Hacac adsorbed on Rh(100), Hacac: acetylacetone (enol); detailed balance with unit sticking on r2SCAN+rVV10//rev-vdW-DF2 (remark: the same calculation in rev-vdW-DF2 missed its lab check on binding energies); log10(k$_{d}$/s⁻¹) for desorption at 200 °C: -8.2; log10(k$_{d}$/s⁻¹) for desorption at 300 °C: -3.4; log10(k$_{d}$/s⁻¹) for desorption at 400 °C: 0.0